DFT results

Task: estimate the r2SCAN+rVV10 result for the reaction C6H11* + H2 → C6H12 + H* at a full inhibitor layer of 3-hexyne (bound by hexyne + H* → C6H11*; 2.7 per nm²) on amorphous MoO3 with 4.1 OH per nm² (a model of molybdenum's native oxide) (1.46 nm² cell) (remark: one patch of a glass that a learned potential made).
Answer: lower bound for the imaginary normal-mode frequency of the first-order saddle point 432 cm⁻¹ and zero-point energy correction to the transition-state energy relative to the separated reactants 0.07 eV